Computed values

MnNi6Zn2 intermetallic (Fmmm) by r²SCAN + SOC -> MAE per unit volume 0.20 MJ/m³, magnetic anisotropy energy (MAE) 0.043 meV per magnetic atom, anisotropy field 0.67 T, κ (magnetic hardness) 0.66, theoretical limit of the magnetic energy product (BH)_max 117 kJ/m³
Lu2CoGa3 intermetallic (P-3m1) by r²SCAN + SOC -> MAE per unit volume 0.049 MJ/m³, magnetic anisotropy energy (MAE) 0.033 meV per magnetic atom
GdOI (P4/nmm) by r²SCAN + SOC -> MAE per unit volume -0.16 MJ/m³, magnetic anisotropy energy (MAE) -0.072 meV per magnetic atom
MnCo2Al3 (P4/mmm) by r²SCAN + SOC -> MAE per unit volume -0.0075 MJ/m³, magnetic anisotropy energy (MAE) -0.0011 meV per magnetic atom